First-principles data

[r2SCAN+rVV10] Ni2GeSb [P-6m2] (remark: doubtful): N(E) within ~0.2 eV of EF = 0.476 states/eV per atom
[PBEsol] cubic PdSiTe [F-43m, #216], in the PdGeTe lattice: mean NN distance = 2.753 Å, mean bond length between the Si site and its 4 nearest neighbours = 2.753 Å
[vdW-DF2] rhombohedral Cs₂H₉RbZn₃ [R-3m, #166]: V/N = 15.6 A^3/atom
[SevenNet-l3i5+D3(BJ) (machine-learned potential)] tetragonal Se₄SnZn₂ [I-4, #82]: lowest Γ-point phonon frequency excluding acoustic modes (imaginary reported as negative) = 65.36 cm⁻¹
[r2SCAN+SOC] rhombohedral Al₂In₃P₄Sb [R3m, #160]: ΔHf = -0.40 eV per atom
[PBE0-1/3] hexagonal ordered Si₀.₅Ge₀.₅ [P6₃mc, #186], +1% equibiaxial strain in (10-10): V/N = 21.5 A^3/atom
[PET-OMat-S (machine-learned potential)] monoclinic HgIn₂Te₂ [P2₁/m, #11] (remark: without LO-TO splitting): highest-frequency Γ mode without LO–TO splitting = 118 cm⁻¹
[SevenNet-l3i5 (machine-learned potential)] B3AlP3Sb [Cm]: shear modulus (VRH average) = 65.74 GPa, polycrystalline Young's modulus (Hill) = 166.3 GPa, isotropic Poisson ratio (VRH) = 0.265, empirically predicted hardness HV = 9.927 GPa, isotropic aggregate VP = 7.380 km s⁻¹, polycrystalline shear wave velocity = 4.176 km s⁻¹
[HSE06] cubic InRh₂Ru [Fm-3m, #225] (remark: doubtful: the cell is unstable against strain in DFT): shear modulus (VRH average) = 70.86 GPa, polycrystalline Young's modulus (Hill) = 188.4 GPa, elastic stiffness coefficient c11 = 230.5 GPa, elastic stiffness coefficient c12 = 160.4 GPa, elastic stiffness coefficient c44 = 113.2 GPa, isotropic Poisson ratio (VRH) = 0.329
[PBEsol] hexagonal CoSnZn₂ [P6₃/mmc, #194]: V/N = 15.3 A^3/atom
[HSE06] tetragonal Ba₃Cu₂O₅Sc₂Te₂ [I4/mmm, #139]: theoretical Eg = 2.31 eV
[PBEsol] Zn3Hg2Te5 [R3m]: V/N = 30.4 A^3/atom
[r2SCAN] rhombohedral CaPt₃SrZn [R3m, #160]: ΔHf = -0.92 eV per atom
[LDA] orthorhombic CaCu₂ [Imma, #74], in the CaAu₂ lattice: N(E) within ~0.2 eV of EF = 0.408 states/eV per atom
[GFN1-xTB (tight binding)] trigonal Ga₆P₅Sb [P3m1, #156]: lowest Γ-point phonon frequency excluding acoustic modes (imaginary reported as negative) = 28.93 cm⁻¹
[r2SCAN] orthorhombic Al₃Ru₂Zn [Cmmm, #65]: ΔHf = -0.58 eV per atom
[r2SCAN+rVV10] monoclinic N₃Nb₂V₄ [C2, #5] (remark: doubtful: it includes the strain energy of another functional's geometry): energy of mixing ΔE_mix (reference states: Nb₂N and V₂N, both in space group P-31m) = 61.58 meV/atom
[HSE06+BSE] cubic HfK₂O₆Te [Fm-3m, #225]: electron–hole binding energy of the lowest direct excitonic state = 0.612 eV, refractive index at 589 nm including excitonic effects = 1.998
[vdW-DF3-opt2] monoclinic Al₂Ga₂NP₃ [C2, #5]: hole eff. mass (directional harmonic avg.) = 0.299 m0
[LDA] orthorhombic ScSn [Cmcm, #63]: N(E) within ~0.2 eV of EF = 0.583 states/eV per atom, Fermi-surface average of vF = 4.260 10⁵ m/s
[PET-OMAD-S (machine-learned potential)] trigonal AgCs₂H₆Rh [P-3m1, #164]: elastic stiffness coefficient c44 = 3.25 GPa, isotropic Poisson ratio (VRH) = 0.304
[r2SCAN+D3(BJ)-ATM] tetragonal Cs₂FNbO₃ [I4mm, #107] (remark: doubtful: it includes the strain energy of another functional's geometry): ΔHf = -2.77 eV per atom
[optB88-vdW] orthorhombic AlGaIn₃P₅ [Imm2, #44]: theoretical lowest direct bandgap = 1.003 eV
[PET-MAD-S 1.6 (machine-learned potential)] tetragonal Al₂Ga₂InSb₅ [I-4m2, #119]: elastic stiffness coefficient c44 = 33.37 GPa, isotropic Poisson ratio (VRH) = 0.275, empirically predicted hardness HV = 3.833 GPa, isotropic aggregate VP = 4.036 km s⁻¹, polycrystalline shear wave velocity = 2.249 km s⁻¹, ΘD (elastic) = 239.0 K